DFT results

cubic BaSrSn in F-43m, no. 216, temperature: 300 | Boltzmann equation in r2SCAN | average κL (r2SCAN, 300 K) 2.15 W/mK | 300 K lattice thermal conductivity (LTC) in the lowest-κ direction from r2SCAN Boltzmann transport calculations 2.15 W/mK | κL,max/κL,min at 300 K (r2SCAN, BTE) 1.00 | average phonon linewidth-to-frequency ratio at 300 K from the Boltzmann transport equation with r2SCAN 2.70 % | fractional contribution of intermode tunnelling to κph at T = 300 K from the phonon Boltzmann equation in r2SCAN 3.00 %
Pd3GeO8 in R-3m, temperature: 300 | Boltzmann equation in r2SCAN | average κL (r2SCAN, 300 K) 54.0 W/mK | 300 K lattice thermal conductivity (LTC) in the lowest-κ direction from r2SCAN Boltzmann transport calculations 53.23 W/mK | κL,max/κL,min at 300 K (r2SCAN, BTE) 1.04 | average phonon linewidth-to-frequency ratio at 300 K from the Boltzmann transport equation with r2SCAN 0.40 % | fractional contribution of intermode tunnelling to κph at T = 300 K from the phonon Boltzmann equation in r2SCAN 0.00 %
wurtzite GaAs in P6₃mc, no. 186, temperature: 300 | Boltzmann equation in r2SCAN | average κL (r2SCAN, 300 K) 37.9 W/mK | 300 K lattice thermal conductivity (LTC) in the lowest-κ direction from r2SCAN Boltzmann transport calculations 36.59 W/mK | κL,max/κL,min at 300 K (r2SCAN, BTE) 1.05 | average phonon linewidth-to-frequency ratio at 300 K from the Boltzmann transport equation with r2SCAN 0.48 % | fractional contribution of intermode tunnelling to κph at T = 300 K from the phonon Boltzmann equation in r2SCAN 0.09 %; vs observed: GaAs (zincblende, F-43m): thermal conductivity = 0.45 W/(cm K) (300 K)
tetragonal SrTiPd₂Sb₂ in I-42d, no. 122, temperature: 300 | Boltzmann equation in r2SCAN | average κL (r2SCAN, 300 K) 1.44 W/mK | 300 K lattice thermal conductivity (LTC) in the lowest-κ direction from r2SCAN Boltzmann transport calculations 1.36 W/mK | κL,max/κL,min at 300 K (r2SCAN, BTE) 1.17 | average phonon linewidth-to-frequency ratio at 300 K from the Boltzmann transport equation with r2SCAN 1.80 % | fractional contribution of intermode tunnelling to κph at T = 300 K from the phonon Boltzmann equation in r2SCAN 12.00 %
rhombohedral Si₄BC₄P in R3m, no. 160, temperature: 300 | Boltzmann equation in r2SCAN | average κL (r2SCAN, 300 K) 361.1 W/mK | 300 K lattice thermal conductivity (LTC) in the lowest-κ direction from r2SCAN Boltzmann transport calculations 302.25 W/mK | κL,max/κL,min at 300 K (r2SCAN, BTE) 1.29 | average phonon linewidth-to-frequency ratio at 300 K from the Boltzmann transport equation with r2SCAN 0.14 % | fractional contribution of intermode tunnelling to κph at T = 300 K from the phonon Boltzmann equation in r2SCAN 0.19 %
hexagonal Y₂Sc₄O₉ in P6₃cm, no. 185, temperature: 300 | Boltzmann equation in r2SCAN | average κL (r2SCAN, 300 K) 6.8 W/mK | 300 K lattice thermal conductivity (LTC) in the lowest-κ direction from r2SCAN Boltzmann transport calculations 6.78 W/mK | κL,max/κL,min at 300 K (r2SCAN, BTE) 1.00 | average phonon linewidth-to-frequency ratio at 300 K from the Boltzmann transport equation with r2SCAN 2.11 % | fractional contribution of intermode tunnelling to κph at T = 300 K from the phonon Boltzmann equation in r2SCAN 11.03 %
B1 RaSe, temperature: 300 | Boltzmann equation in r2SCAN | average κL (r2SCAN, 300 K) 4.82 W/mK | 300 K lattice thermal conductivity (LTC) in the lowest-κ direction from r2SCAN Boltzmann transport calculations 4.82 W/mK | κL,max/κL,min at 300 K (r2SCAN, BTE) 1.00 | average phonon linewidth-to-frequency ratio at 300 K from the Boltzmann transport equation with r2SCAN 1.81 % | fractional contribution of intermode tunnelling to κph at T = 300 K from the phonon Boltzmann equation in r2SCAN 0.63 %
monoclinic Cs₃K₃Pd₂PtC₆ in C2, no. 5, temperature: 300 | Boltzmann equation in r2SCAN | average κL (r2SCAN, 300 K) 1.76 W/mK | 300 K lattice thermal conductivity (LTC) in the lowest-κ direction from r2SCAN Boltzmann transport calculations 0.48 W/mK | κL,max/κL,min at 300 K (r2SCAN, BTE) 5.23 | average phonon linewidth-to-frequency ratio at 300 K from the Boltzmann transport equation with r2SCAN 4.37 % | fractional contribution of intermode tunnelling to κph at T = 300 K from the phonon Boltzmann equation in r2SCAN 34.23 %
tetragonal Be₅Ge₂Si₃N₁₀ in P-4m2, no. 115, temperature: 300 | Boltzmann equation in r2SCAN | average κL (r2SCAN, 300 K) 131.3 W/mK | 300 K lattice thermal conductivity (LTC) in the lowest-κ direction from r2SCAN Boltzmann transport calculations 39.50 W/mK | κL,max/κL,min at 300 K (r2SCAN, BTE) 4.48 | average phonon linewidth-to-frequency ratio at 300 K from the Boltzmann transport equation with r2SCAN 0.20 %
tetragonal CdIn₂SnP₄ in I-4, no. 82, temperature: 300 | Boltzmann equation in r2SCAN | average κL (r2SCAN, 300 K) 26.3 W/mK | 300 K lattice thermal conductivity (LTC) in the lowest-κ direction from r2SCAN Boltzmann transport calculations 25.03 W/mK | κL,max/κL,min at 300 K (r2SCAN, BTE) 1.08 | average phonon linewidth-to-frequency ratio at 300 K from the Boltzmann transport equation with r2SCAN 0.33 % | fractional contribution of intermode tunnelling to κph at T = 300 K from the phonon Boltzmann equation in r2SCAN 0.31 %
Gd2Si2O7 in C2/m, temperature: 300 | Boltzmann equation in r2SCAN (remark: without scattering by spins) | average κL (r2SCAN, 300 K) 6.2 W/mK | 300 K lattice thermal conductivity (LTC) in the lowest-κ direction from r2SCAN Boltzmann transport calculations 4.43 W/mK | κL,max/κL,min at 300 K (r2SCAN, BTE) 1.82
monoclinic Eu₂SiO₄ in P2₁/c, no. 14, temperature: 300 | Boltzmann equation in r2SCAN (remark: without scattering by spins) | average κL (r2SCAN, 300 K) 1.66 W/mK | 300 K lattice thermal conductivity (LTC) in the lowest-κ direction from r2SCAN Boltzmann transport calculations 1.43 W/mK | κL,max/κL,min at 300 K (r2SCAN, BTE) 1.42
orthorhombic CaPd₃O₆ in Cmmm, no. 65, temperature: 300 | Boltzmann equation in r2SCAN | average κL (r2SCAN, 300 K) 42.7 W/mK | 300 K lattice thermal conductivity (LTC) in the lowest-κ direction from r2SCAN Boltzmann transport calculations 37.01 W/mK | κL,max/κL,min at 300 K (r2SCAN, BTE) 1.27 | average phonon linewidth-to-frequency ratio at 300 K from the Boltzmann transport equation with r2SCAN 0.59 % | fractional contribution of intermode tunnelling to κph at T = 300 K from the phonon Boltzmann equation in r2SCAN 0.50 %
LuYO3 in P63cm, temperature: 300 | Boltzmann equation in r2SCAN | average κL (r2SCAN, 300 K) 7 W/mK | 300 K lattice thermal conductivity (LTC) in the lowest-κ direction from r2SCAN Boltzmann transport calculations 5.46 W/mK | κL,max/κL,min at 300 K (r2SCAN, BTE) 1.41 | average phonon linewidth-to-frequency ratio at 300 K from the Boltzmann transport equation with r2SCAN 2.30 % | fractional contribution of intermode tunnelling to κph at T = 300 K from the phonon Boltzmann equation in r2SCAN 6.92 %
SnO2 in Pbca, temperature: 300 | Boltzmann equation in r2SCAN | average κL (r2SCAN, 300 K) 19.35 W/mK | 300 K lattice thermal conductivity (LTC) in the lowest-κ direction from r2SCAN Boltzmann transport calculations 17.99 W/mK | κL,max/κL,min at 300 K (r2SCAN, BTE) 1.12 | r2SCAN average phonon linewidth-to-frequency ratio at 300 K 0.8 % | fractional contribution of intermode tunnelling to κph at T = 300 K from the phonon Boltzmann equation in r2SCAN 2.00 %; vs observed: SnO2 (P42/mnm): thermal conductivity = 0.311 W/(cm K) (ceramic, 315 K, 98 wt% SnO2, bulk density 6.5 g/cm3)
trigonal GaGeCN in P3m1, no. 156, temperature: 300 | Boltzmann equation in r2SCAN | average κL (r2SCAN, 300 K) 177.4 W/mK | 300 K lattice thermal conductivity (LTC) in the lowest-κ direction from r2SCAN Boltzmann transport calculations 166.43 W/mK | κL,max/κL,min at 300 K (r2SCAN, BTE) 1.10 | average phonon linewidth-to-frequency ratio at 300 K from the Boltzmann transport equation with r2SCAN 0.18 % | fractional contribution of intermode tunnelling to κph at T = 300 K from the phonon Boltzmann equation in r2SCAN 0.01 %
Zn2MnS3 in Imm2, temperature: 300 | Boltzmann equation in r2SCAN (remark: without scattering by spins) | average κL (r2SCAN, 300 K) 24.4 W/mK | 300 K lattice thermal conductivity (LTC) in the lowest-κ direction from r2SCAN Boltzmann transport calculations 23.09 W/mK | κL,max/κL,min at 300 K (r2SCAN, BTE) 1.09
trigonal NaTmF₄ in P3, no. 143, temperature: 300 | Boltzmann equation in r2SCAN | average κL (r2SCAN, 300 K) 2.4 W/mK | 300 K lattice thermal conductivity (LTC) in the lowest-κ direction from r2SCAN Boltzmann transport calculations 2.24 W/mK | κL,max/κL,min at 300 K (r2SCAN, BTE) 1.21 | r2SCAN average phonon linewidth-to-frequency ratio at 300 K 3.7 % | fractional contribution of intermode tunnelling to κph at T = 300 K from the phonon Boltzmann equation in r2SCAN 20.00 %
hexagonal ScNb₃O₆ in P6₃22, no. 182, temperature: 300 | Boltzmann equation in r2SCAN | average κL (r2SCAN, 300 K) 26.1 W/mK | 300 K lattice thermal conductivity (LTC) in the lowest-κ direction from r2SCAN Boltzmann transport calculations 11.65 W/mK | κL,max/κL,min at 300 K (r2SCAN, BTE) 2.86 | average phonon linewidth-to-frequency ratio at 300 K from the Boltzmann transport equation with r2SCAN 0.65 % | fractional contribution of intermode tunnelling to κph at T = 300 K from the phonon Boltzmann equation in r2SCAN 1.56 %
monoclinic ZnInAl₃As₄Se in Cm, no. 8, temperature: 300 | Boltzmann equation in r2SCAN | average κL (r2SCAN, 300 K) 13.0 W/mK | 300 K lattice thermal conductivity (LTC) in the lowest-κ direction from r2SCAN Boltzmann transport calculations 11.02 W/mK | κL,max/κL,min at 300 K (r2SCAN, BTE) 1.42 | average phonon linewidth-to-frequency ratio at 300 K from the Boltzmann transport equation with r2SCAN 0.72 % | fractional contribution of intermode tunnelling to κph at T = 300 K from the phonon Boltzmann equation in r2SCAN 0.56 %
tetragonal CaHfNi₂BiSb in P-4m2, no. 115, temperature: 300 | Boltzmann equation in r2SCAN | average κL (r2SCAN, 300 K) 6.3 W/mK | 300 K lattice thermal conductivity (LTC) in the lowest-κ direction from r2SCAN Boltzmann transport calculations 6.08 W/mK | κL,max/κL,min at 300 K (r2SCAN, BTE) 1.06 | average phonon linewidth-to-frequency ratio at 300 K from the Boltzmann transport equation with r2SCAN 0.84 % | fractional contribution of intermode tunnelling to κph at T = 300 K from the phonon Boltzmann equation in r2SCAN 1.02 %
tetragonal ordered BeSe₀.₅S₀.₅ in I-42d, no. 122, temperature: 300 | Boltzmann equation in r2SCAN | average κL (r2SCAN, 300 K) 55.2 W/mK | 300 K lattice thermal conductivity (LTC) in the lowest-κ direction from r2SCAN Boltzmann transport calculations 52.37 W/mK | κL,max/κL,min at 300 K (r2SCAN, BTE) 1.16 | average phonon linewidth-to-frequency ratio at 300 K from the Boltzmann transport equation with r2SCAN 0.30 % | fractional contribution of intermode tunnelling to κph at T = 300 K from the phonon Boltzmann equation in r2SCAN 0.31 %
Rb2CdGe in Cmcm, temperature: 300 | Boltzmann equation in r2SCAN | average κL (r2SCAN, 300 K) 0.76 W/mK | 300 K lattice thermal conductivity (LTC) in the lowest-κ direction from r2SCAN Boltzmann transport calculations 0.64 W/mK | κL,max/κL,min at 300 K (r2SCAN, BTE) 1.43 | average phonon linewidth-to-frequency ratio at 300 K from the Boltzmann transport equation with r2SCAN 3.60 % | fractional contribution of intermode tunnelling to κph at T = 300 K from the phonon Boltzmann equation in r2SCAN 14.00 %
rhombohedral Lu₂O₃ in R-3c, no. 167, temperature: 300 | Boltzmann equation in r2SCAN | average κL (r2SCAN, 300 K) 15.7 W/mK | 300 K lattice thermal conductivity (LTC) in the lowest-κ direction from r2SCAN Boltzmann transport calculations 15.29 W/mK | κL,max/κL,min at 300 K (r2SCAN, BTE) 1.04 | average phonon linewidth-to-frequency ratio at 300 K from the Boltzmann transport equation with r2SCAN 1.71 % | fractional contribution of intermode tunnelling to κph at T = 300 K from the phonon Boltzmann equation in r2SCAN 1.74 %; vs observed: Lu2O3 (bixbyite, Ia-3): thermal conductivity = 12.6 W/(m K)